formula & symmetry & system & functional & remark & result \\
\hline
hexagonal CSbTi₂(101̄0) & P6₃/mmc & 11.1-Å-thick slab & r2SCAN+SOC & doubtful: it includes the strain energy of another functional's geometry & surface energy σ 2.16 J m-2 \\
Fe2Co3Pd3 & P3m1 & Li substituting for Pd (next to 6 Co and 6 Pd), 8.33% Li & HISS & - & density of states within about 0.4 eV of the Fermi energy 0.265 states/eV per atom; spin polarization around the Fermi energy -34.31 %; total spin moment m_s of the cell 54.36 Bohr magnetons; maximum atom-resolved spin moment 3.477 Bohr magnetons \\
tetragonal MgCdZn₂O₄ (magnesium cadmium zinc oxide) & I4̄2m & neutral V_Mg center, calculated in a cell of 32 atoms & LDA & - & total spin moment m_s of the cell 1.931 Bohr magnetons; maximum atom-resolved spin moment 0.334 Bohr magnetons \\
SrSbO2Cl & P21/m & (010) surface, 12.5 Å film & HSE06 & - & calculated minimum direct band gap 4.391 eV \\
rhombohedral Hf₃Zr₄TiN₈ (hafnium zirconium titanium nitride) & R3̄m & S_N center (next to 3 Hf and 3 Zr), substituted fraction x = 1/16 & r2SCAN & doubtful & substitutional energy 2.94 eV \\
tetragonal Li₂MgCdAs₂ (lithium magnesium cadmium arsenide) & P4̄m2 & - & LDA & - & calculated band gap 0.67 eV \\
orthorhombic Ni-Cu-Al compound Ni₆CuAl₅ & Immm & Fe_Ni center (next to 6 Al, 2 Cu and 6 Ni), 16.7% Fe-doped & PBEsol & - & density of states within about 0.4 eV of the Fermi energy 0.555 states/eV per atom; spin polarization around the Fermi energy -0.29 % \\
trigonal C₂Hf₃N & P3̄m1 & - & PBEsol & - & bulk modulus K 259 GPa \\
Ba2ScSnO6 & Fm-3m & neutral Ba vacancy, 30-atom cell & HSE06 & - & density of states within about 0.4 eV of the Fermi energy 0.649 states/eV per atom \\
PoHgSe2 & C2/m & sheet, 3 layers & HSE06+D3 & - & mean nearest-neighbour distance 2.587 angstrom; vertical height h between the lowest and highest atoms 10.48 angstrom; average layer spacing d_avg 3.911 angstrom \\
orthorhombic AgSbSe(0 1 0) & Pnma & 8.6-Å-thick slab & HSE06 & doubtful: it includes the strain energy of another functional's geometry & surface energy σ 0.39 J m-2 \\
tetragonal Fr₂MgH₄ (francium magnesium hydride) & I4/mmm & neutral V_Mg center, calculated in a cell of 63 atoms & r2SCAN & doubtful: the cell's symmetry or starting geometry may have kept it from a lower structure & mean outward NN displacement Δr around the defect 0.472 angstrom; greatest distance moved by any host atom 0.635 angstrom \\